Computed values

We ran PET-OMat-S (machine-learned potential) on monoclinic AgCd2AlSe4 [Cm] (+3% axial strain along [100] at fixed cross-section) and found that its energy relative to the unstrained cell is 5.155 meV/atom and its uniaxial stress, positive in tension is 1.956 GPa. We ran r2SCAN+D3(BJ) on monoclinic InGa3Te2Se2 [Cm] (ε_[010] = -1%, uniaxial) and found that its energy relative to the unstrained cell is 0.690 meV/atom and its uniaxial stress, positive in tension is -0.740 GPa. We ran SOGGA on trigonal MgCdHg2Se4 [P3m1] ((0001) plane strained biaxially by -1%) and found that its energy relative to the unstrained cell is 1.453 meV/atom and its mean in-plane stress, positive in tension is -0.800 GPa. When Zr5Tl [Cmmm] (+1.6% biaxial strain in the (010) plane) is calculated with PET-OMAD-S (machine-learned potential), the energy relative to the unstrained cell is 3.473 meV/atom and the mean in-plane stress, positive in tension is 1.510 GPa. When orthorhombic Rb2SiSb2 [Ibam] ((010) plane strained biaxially by +1%) is calculated with MACE-MPA-0 (machine-learned potential), the energy relative to the unstrained cell is 0.944 meV/atom and the mean in-plane stress, positive in tension is 0.374 GPa. We ran PET-OMAD-S (machine-learned potential) on Ba3In2Bi4 [C2/m] (+1% uniaxial strain along [001]) and found that its energy relative to the unstrained cell is 0.364 meV/atom and its uniaxial stress, positive in tension is 0.280 GPa. When orthorhombic BaTi2O5 [Pnma] ((100) plane strained biaxially by +0.75%) is calculated with MACE-MPA-0 (machine-learned potential), the energy relative to the unstrained cell is 0.738 meV/atom and the mean in-plane stress, positive in tension is 1.098 GPa. We ran PBEsol on tetragonal BaSrCo4P8 [P4/mmm] ((001) plane strained biaxially by +3%) (remark: doubtful) and found that its energy relative to the unstrained cell is 19.24 meV/atom. When orthorhombic RhCo3Ni2 [Amm2] (+2.4% biaxial (001) strain at constant perpendicular cell length) is calculated with MACE-MPA-0 (machine-learned potential), the energy relative to the unstrained cell is 18.55 meV/atom and the mean in-plane stress, positive in tension is 10.01 GPa. When Ca3Zn2Ga [P-3m1] (+1% biaxial strain in the (10-10) plane, other dimensions held) is calculated with MACE-MPA-0 (machine-learned potential), the energy relative to the unstrained cell is 1.192 meV/atom and the mean in-plane stress, positive in tension is 0.750 GPa. When AgTlVF6 [F-43m] (-4.5% biaxial strain in the (111) plane) is calculated with PET-OMat-S (machine-learned potential), the energy relative to the unstrained cell is 7.341 meV/atom and the mean in-plane stress, positive in tension is -1.387 GPa. We ran Tersoff (force field) on monoclinic GeSi5 [P2/c] ((001) plane strained biaxially by +2%) and found that its energy relative to the unstrained cell is 7.154 meV/atom and its mean in-plane stress, positive in tension is 2.756 GPa. When stannite-type Cu2HgGeS4 (ε_[100] = +2%, uniaxial) is calculated with r2SCAN, the energy relative to the unstrained cell is 1.259 meV/atom and the uniaxial stress, positive in tension is 1.036 GPa. We ran MACE-MPA-0 (machine-learned potential) on tetragonal ordered Ga0.8Al0.2As [I-4] ((001) plane strained biaxially by +1%) and found that its energy relative to the unstrained cell is 1.258 meV/atom and its mean in-plane stress, positive in tension is 0.847 GPa. When NiAs-type MgTe [P63/mmc] (-0.5% uniaxial strain along [1-100]) is calculated with MACE-MPA-0+D3(BJ) (machine-learned potential), the energy relative to the unstrained cell is 0.128 meV/atom and the uniaxial stress, positive in tension is -0.330 GPa. We ran r2SCAN on monoclinic Cs2Hg2Br2I3Cl [Pm] (ε_[001] = -0.8%, uniaxial) and found that its energy relative to the unstrained cell is 0.104 meV/atom and its uniaxial stress, positive in tension is -0.047 GPa. When N-Nb2O5 ((001) plane strained biaxially by -1.2%) is calculated with PBEsol, the energy relative to the unstrained cell is 5.087 meV/atom and the mean in-plane stress, positive in tension is -4.814 GPa. When VTaSiC3 [P3m1] (-0.5% uniaxial strain along [1-100]) is calculated with CHGNet 0.3.0 (machine-learned potential), the energy relative to the unstrained cell is 0.100 meV/atom and the uniaxial stress, positive in tension is -0.505 GPa. We ran SevenNet-l3i5 (machine-learned potential) on SrGeP2O8 [C2/m] (-2.4% biaxial strain in the (001) plane) and found that its energy relative to the unstrained cell is 9.885 meV/atom and its mean in-plane stress, positive in tension is -5.334 GPa. When tetragonal La2IrIn8 [P4/mmm] (+2% axial strain along [110] at fixed cross-section) is calculated with PET-MAD-S 1.6 (machine-learned potential), the energy relative to the unstrained cell is 2.898 meV/atom and the uniaxial stress, positive in tension is 1.849 GPa. When rhombohedral In6WO12 [R-3] ((10-10) plane strained biaxially by +2.4%) is calculated with r2SCAN, the energy relative to the unstrained cell is 10.19 meV/atom and the mean in-plane stress, positive in tension is 5.448 GPa. When triclinic SnGe2C3Si2 [P1] (+2.4% biaxial (001) strain at constant perpendicular cell length) is calculated with PET-OMat-S (machine-learned potential), the energy relative to the unstrained cell is 15.55 meV/atom and the mean in-plane stress, positive in tension is 6.748 GPa. We ran MACE-MPA-0 (machine-learned potential) on rhombohedral KYIn2Cl6 [R3] (+4.5% shear, axes [1-100] and [0001]) and found that its energy relative to the unstrained cell is 1.073 meV/atom and its shear stress is 0.220 GPa. We ran r2SCAN on tetragonal BaBiSe2F [P4/nmm] (ε_[110] = +0.5%, uniaxial) and found that its energy relative to the unstrained cell is 0.142 meV/atom and its uniaxial stress, positive in tension is 0.415 GPa. We ran MACE-MPA-0 (machine-learned potential) on TiRhCu2 [I4/mmm] (-1.5% uniaxial strain along [100]) and found that its energy relative to the unstrained cell is 0.756 meV/atom and its uniaxial stress, positive in tension is -1.176 GPa. When hexagonal ZnAuSb [P6_3mc] ((0001) plane strained biaxially by -3%) is calculated with PET-OMat-S (machine-learned potential), the energy relative to the unstrained cell is 16.98 meV/atom and the mean in-plane stress, positive in tension is -3.577 GPa. When arsenopyrite-type RhSb2 (ε_[100] = -2.4%, uniaxial) is calculated with PET-MAD-S 1.6 (machine-learned potential), the energy relative to the unstrained cell is 5.994 meV/atom and the uniaxial stress, positive in tension is -3.517 GPa. We ran PBEsol on tetragonal La2Ir3CuGa4 [P-4m2] ((110) plane strained biaxially by -2%) (remark: doubtful) and found that its energy relative to the unstrained cell is 3.342 meV/atom. We ran PBEsol on trigonal HfTi3Si2C6 [P3m1] (ε_[11-20] = +0.8%, uniaxial) and found that its energy relative to the unstrained cell is 0.466 meV/atom and its uniaxial stress, positive in tension is 1.728 GPa. When AgIn5 [Cmmm] (-1.6% biaxial strain in the (100) plane) is calculated with PET-OMat-S (machine-learned potential) (remark: doubtful: it relaxed to a cell whose proportions differ from the given one's by over 8%), the energy relative to the unstrained cell is 0.617 meV/atom and the mean in-plane stress, positive in tension is -0.033 GPa. When triclinic As2S3 [P-1] (+2% biaxial (001) strain at constant perpendicular cell length) is calculated with MACE-MPA-0+D3(BJ) (machine-learned potential), the energy relative to the unstrained cell is 3.263 meV/atom and the mean in-plane stress, positive in tension is 1.005 GPa. We ran PBEsol on rhombohedral Pb4SnS2Se3 [R-3m] ((0001) plane strained biaxially by -1%) and found that its energy relative to the unstrained cell is 1.370 meV/atom and its mean in-plane stress, positive in tension is -0.794 GPa.